Computed values

crystal  symmetry  system  functional  remark  formation energy per atom [eV per atom]
Ba4MgZnBi4  I222  -  LDA  doubtful: it includes the strain energy of another functional's geometry  -0.84
Ba-Ca-Mg-Bi compound BaCa₃Mg₄Bi₈  I4mm  -  r2SCAN  -  -0.67
Ni-Pt-Ag compound Ni₂Pt₂Ag₅  Immm  -  HSE06  doubtful: it includes the strain energy of another functional's geometry  -0.01
calcium titanium tin oxide (Ca₂Ti₂SnO₈)  C2/m  -  PBEsol  -  -2.90
Sc₄N₂Te₃  Pnma  -  r2SCAN+SOC  doubtful: it includes the strain energy of another functional's geometry  -1.67
GdPd2Ga2Si  Cmmm  -  SOGGA  -  -0.81
molybdenum rhenium sulfide (MoReS₄)  C2/m  atomically thin sheet, 1 monolayer  LDA  doubtful: it includes the strain energy of another functional's geometry  -0.78
niobium vanadium boride (NbVB)  I4/mmm  -  HSE06  doubtful: it includes the strain energy of another functional's geometry  -0.71